With r2SCAN+rVV10, we obtain for AgMg2ZnGaTe5 [C222_1, No. 20] a shear elastic modulus of 16 GPa and a Young's modulus of 43 GPa.
With r²SCAN, we obtain for RbCu2Al3O6 [P21/m] (no spin) a volume of 13.4 Å³/atom.